Calculated properties

formula & space group & theory & net magnetic moment [μB per atom] \\
\hline
Cr5Ga & P-3m1 & r²SCAN & 0.50 \\
Zr$_{2}$Co & I4/mcm, No. 140 & PBEsol & 0.00 \\